DFT results

Sn₄SeS₃ [Pm], -3.6% biaxial strain parallel to (010)
functional: DFT (PBEsol)
energy relative to the unstrained structure: 14.99 meV/atom
average in-plane stress (σxx + σyy)/2 (tensile > 0): -2.969 GPa

1T-NbSe2 [P-3m1], -1.2% uniaxial strain along [11-20]
functional: r2SCAN+rVV10
electronic density of states near the Fermi level (within about 0.2 eV): 0.575 states/eV per atom
avg. Fermi velocity vF: 4.725 10⁵ m/s
energy relative to the unstrained structure: 1.185 meV/atom
uniaxial normal stress (compression negative): -1.497 GPa

mercury(II) iodide [C2/m], lattice parameters set to CdI₂ values
functional: HSE06+D3(BJ)
computed bandgap: 1.91 eV
observed: unstrained HgI2 (tetragonal, P42/nmc): band gap = 2.13 eV (298 K)

InGa6As5P2 [Imm2]
functional: r2SCAN meta-GGA
conduction-band effective mass: 0.06 mₑ

TlNaZn3O4 [Cm]
functional: r2SCAN meta-GGA
conduction-band effective mass: 0.74 mₑ

GeSe3 [P21/m]
functional: SCAN
remark: doubtful: the gap is so narrow that the bands may be crossed or inverted
computed direct band gap: 0.438 eV

VMnCo₄Ga₂ [R3̄m], +3% (0001) biaxial strain, out-of-plane dimension fixed
functional: DFT (PBEsol)
electronic density of states near the Fermi level (within about 0.4 eV): 0.717 states/eV per atom
spin polarisation in the vicinity of the Fermi level: 32.17 %
maximum local spin moment: 3.026 Bohr magnetons
energy relative to the unstrained structure: 29.79 meV/atom
average in-plane stress (σxx + σyy)/2 (tensile > 0): 12.96 GPa

In₃AlP₄ [R3̄m], -1.5% axial strain in the [0001] direction
functional: PET-OMat-S (machine-learned potential)
cell volume per atom: 19.7 A^3/atom

V₃Co₄Ge₂Si₂ [Immm]
functional: DFT (PBEsol)
electronic density of states near the Fermi level (within about 0.4 eV): 0.947 states/eV per atom
arithmetic mean of the Voigt and Reuss shear moduli: 93.20 GPa
modulus of elasticity (Hill average): 243.6 GPa
VRH Poisson's ratio: 0.307
isotropic aggregate VP: 6.772 km/s
shear sound speed (polycrystalline): 3.573 km/s

Y₅Mn₃Sb₈ [R3̄m]
functional: MACE-MPA-0 (machine-learned potential)
bulk modulus B: 45 GPa

Ga₈Te₃Se₅ [P3m1], +4.5% (0001) biaxial strain, out-of-plane dimension fixed
functional: r2SCAN+D3(BJ)
energy relative to the unstrained structure: 34.49 meV/atom
average in-plane stress (σxx + σyy)/2 (tensile > 0): 4.238 GPa

Ga₄NAs₃ [Cm]
functional: MS0
electronic density of states near the Fermi level (within about 0.2 eV): 0.034 states/eV per atom